Calculated properties

formula & case & method & remark & result \\
\hline
fluorinated bixbyite In2O3(111) at 10.1 F/nm² & etch step *InF4 + HCl(g) → *InF4-Cl + H (on 1 F) (HCl splitting its H-Cl bond), periodic slab with a lateral area of 1.78 nm² & r2SCAN+rVV10 & the surface has many forms, and lower ones may exist; charges from the smooth valence density & Bader charge of the reacting O atom at the transition state -1.25 e; Bader charge of the reacting In atom at the transition state 2.03 e; Bader charge of the reacting Cl atom at the transition state -0.38 e; Bader charge of the reacting H atom at the transition state 0.47 e \\
α-cristobalite SiO2(101) with 4.9 single silanols per nm² & reaction Cr(CO)6 → Cr(CO)5* + CO (neutral ligand's displacement), 1.63 nm² cell & r2SCAN+rVV10 & - & Bader charge of the reacting O atom at the transition state -1.45 e; Bader charge of the reacting Cr atom at the transition state 1.28 e; Bader charge of the reacting C atom at the transition state 1.18 e \\